Computed values

Q: What does DFT (LDA) give for orthorhombic ScNbP (Pnma)?
A: The incompressibility is 160 GPa.

Q: What does DFT-PBEsol give for cubic ScTaRu$_{2}$ (Fm$\bar{3}$m)?
A: The incompressibility is 224 GPa.

Task: estimate the DFT-PBEsol result for Sr2ZnUO6 (P21/c).
Answer: incompressibility 125 GPa

Task: estimate the DFT (r2SCAN) result for triclinic BiMnVO$_{5}$ (P$\bar{1}$).
Answer: incompressibility 55 GPa

Q: What does DFT-PBEsol give for tetragonal LaFe$_{2}$Ge$_{2}$ (I4/mmm)?
A: The incompressibility is 122 GPa.

Q: What does DFT (r2SCAN) give for orthorhombic Nb$_{2}$Ni$_{5}$ (Ibam)?
A: The incompressibility is 225 GPa.

Task: estimate the DFT (r2SCAN) result for BiScO4 (I41md).
Answer: incompressibility 162 GPa

Q: What does DFT (r2SCAN) give for tetragonal Ba$_{3}$Ti$_{2}$O$_{6}$ (I4/mmm)?
A: The incompressibility is 106 GPa.

Task: estimate the r2SCAN+rVV10 result for monoclinic CuNbO$_{3}$ (C2/m).
Answer: incompressibility 53 GPa

Task: estimate the r2SCAN+rVV10 result for orthorhombic BaYAgSe$_{3}$ (Cmcm).
Answer: incompressibility 51 GPa

Q: What does DFT (r2SCAN) give for CdSe2O5 (C2/c)?
A: The incompressibility is 37 GPa.

Task: estimate the DFT (r2SCAN) result for trigonal Ca$_{24}$Ru$_{5}$MoO$_{36}$ (P$\bar{3}$).
Answer: incompressibility 118 GPa